Computed values

Q: What does r2SCAN+rVV10 give for defect chalcopyrite Al2HgTe4?
A: The phonon cut-off frequency ν_max is 346 cm^-1, the highest LO phonon frequency at Γ is 338 cm^-1, the first moment of the normalized phonon density of states is 148 cm^-1, the T_D derived from the average phonon frequency is 283 K, the largest gap in the vibrational density of states (VDOS) is 113 cm^-1 and the zero-point vibrational energy (ZPVE) is 27.5 meV/atom.

Q: What does r2SCAN+U give for TlFe3(SO4)2(OH)6 (R-3m) (at 300 K)?
A: The a-axis lattice thermal conductivity of a single 100 nm grain is 1.6 W/m-K, the grain-interior phonon thermal conductivity parallel to b at 100 nm grain size is 1.6 W/m-K and the lattice contribution to the thermal conductivity along c within one grain of size 100 nm is 1.2 W/m-K.

Q: What does HSE06 + SOC give for hole-type charge carriers in FeH6Sr2 (Fm-3m) (remark: The holes are so heavy that they may hop rather than move in bands, which the calculation assumes)?
A: The 900 K Seebeck coefficient when doped to 1e+18 carriers per cubic centimeter is 992 uV/K, the 900 K Seebeck coefficient when doped to 1e+19 carriers per cubic centimeter is 793 uV/K, the 900 K Seebeck coefficient when doped to 1e+20 carriers per cubic centimeter is 595 uV/K and the 900 K Seebeck coefficient when doped to 1e+21 carriers per cubic centimeter is 397 uV/K.

Q: What does r2SCAN+rVV10 and r2SCAN give for C2H4Ba2F2O6S2 (P21/c)?
A: The strongest IR peak position is 1209 cm^-1, the maximum IR mode intensity is 1446 km/mol, the IR intensity summed over all modes is 5716 km/mol and the ω_LO,max is 3140 cm^-1.

Q: What does r²SCAN give for Cl2Eu7F12 (P-6)?
A: The vib. free energy (50 K) is 35 meV/atom, the vib. free energy (100 K) is 32 meV/atom, the vib. free energy (200 K) is 14 meV/atom, the vib. free energy (298 K) is -13 meV/atom, the vib. free energy (600 K) is -140 meV/atom and the vib. free energy (1000 K) is -367 meV/atom.

Q: What does r²SCAN give for GeO6Si2 (C2/c)?
A: The Ge phonon band center is 303 cm^-1, the Si phonon band center is 604 cm^-1 and the O phonon band center is 528 cm^-1.

Q: What does r2SCAN + SOC give for hole-type charge carriers in Ba2BiSbZn (Cmc21) (remark: The undoped crystal's own electrons and holes change the coefficient by 10 μV/K or more up to 10¹⁸ per cm³ at 300 K, up to 10¹⁹ at 600 K and up to 10¹⁹ at 900 K, and the second set's often at heavier doping and lower temperature too. Those values, of which some even have their sign reversed, hang on the gap, and on giving electrons and holes the same relaxation time. r2SCAN usually makes a gap too narrow. HSE06 gives these bands a gap of 0.25 eV)?
A: The 600 K Seebeck coefficient when doped to 1e+18 carriers per cubic centimeter is 20 uV/K, the 600 K Seebeck coefficient when doped to 1e+19 carriers per cubic centimeter is 225 uV/K, the 600 K Seebeck coefficient when doped to 1e+20 carriers per cubic centimeter is 130 uV/K and the 600 K Seebeck coefficient when doped to 1e+21 carriers per cubic centimeter is 33 uV/K.

Task: estimate the r2SCAN+rVV10 result for Cs3GaSe3 (P21/c).
Answer: average on-site harmonic force constant for cesium 28 N/m, average on-site harmonic force constant for gallium 150 N/m and average on-site harmonic force constant for selenium 81 N/m

Task: estimate the r2SCAN and HSE06 result for Cr4MgMnSe8 (F-43m).
Answer: largest squared electromechanical coupling factor for thickness-shear vibration 0.3 %, thin-film piezo coefficient e31f (max.) 0.10 C m⁻² and largest energy harvesting figure of merit e_31,f²/ε 0.11 GPa

Task: estimate the r2SCAN+rVV10 result for CsGeS3Sc (P21/m).
Answer: Cs phonon band center 61 cm^-1, Sc phonon band center 210 cm^-1, Ge phonon band center 146 cm^-1 and S phonon band center 226 cm^-1

Task: estimate the r²SCAN result for Ba3O6RhY (R-3c) (300 K).
Answer: phonon frequency below which 50% of the heat is carried 60 cm^-1 and phonon frequency below which 90% of the heat is carried 185 cm^-1

Q: What does r2SCAN+rVV10 and r2SCAN give for InSbSe (Cm)?
A: The conduction-band Fröhlich electron–phonon coupling constant is 0.348, the stabilisation energy of the electron polaron is 5.9 meV, the effective mass of the electron polaron is 0.19 m_e, the hole Fröhlich parameter α_h is 0.670, the polaron binding energy for holes is 11 meV and the hole polaron effective mass is 0.64 m_e.